compound; space group; case; method; typical nearest-neighbour Zn–Zn separation [angstrom]; typical distance d(Zn–Ru) to the closest Ru atom [angstrom]; typical distance d(Zn–Al) to the closest Al atom [angstrom]; typical nearest-neighbour Ru–Ru separation [angstrom]; typical distance d(Ru–Al) to the closest Al atom [angstrom]; typical nearest-neighbour Al–Al separation [angstrom]
cubic RuAl; Pm-3m, no. 221; randomly distributed Zn_Ru substitutional defects, 11.8 defects per 100 lattice sites, i.e. 24% of the Ru sublattice; GGA-PBEsol; 3.22; 2.83; 2.59; 2.99; 2.51; 2.84